Computed values

Crystal  Space group  Case  Functional  Copper interstitial migration energy along the most favorable pathway (HSE06) [eV]
BaSb2O6  P-31m  -  a search for hops corrected in HSE06 (with a learned potential, which alone relaxed some or all structures)  0.501
Ta2Sr3O8  C2/c, monoclinic  -  HSE06 (on a learned potential's structures, which DFT didn't relax again where its forces were small, with any size correction from that potential's own relaxations, and in HSE06's lattice)  1.274
γ-Ca2SiO4  -  -  HSE06 (on a learned potential's structures, which DFT didn't relax again where its forces were small, with any size correction from that potential's own relaxations, and in HSE06's lattice)  0.179
ZnAl2GeN4  I-42m  ion: Cu, by: interstitial, directions: 1  a search for hops corrected in HSE06 (with a learned potential, which alone relaxed some or all structures)  1.375